Calculated properties

* Co2Ni, film with its surfaces parallel to the (001) planes, roughly 10 Å in thickness, a {100} face of the cubic parent, outermost cobalt substituted with ruthenium: PBEsol workfunction 4.99 eV
* Fe5Pt(11-20) surface (space group R-3m, no. 166), 5.8 Å thick film: HSE06 (remark: not the ground state) workfunction 4.10 eV
* Ta4Co5(100) surface (space group I4/mmm, no. 139), 4.0 Å thick film: HSE06 workfunction 3.72 eV
* MnAlSi(100) surface (space group P4/nmm, no. 129), 9.5 Å thick film: PBEsol workfunction 4.63 eV
* Mn2Zn5(100) surface (space group C2/c, no. 15), 11.7 Å thick film: r²SCAN+rVV10 (remark: not the ground state) workfunction 4.38 eV
* Hf2CuSi4(001) surface (space group Cmcm, no. 63), 9.1 Å thick film: LDA workfunction 4.44 eV
* Hf2VC3(10-10) surface (space group P-3m1, no. 164), 10.9 Å thick film: PBEsol workfunction 3.32 eV
* TiCoGe (space group Pnma), (100) surface, 9.2 Å film: r²SCAN+rVV10 workfunction 2.93 eV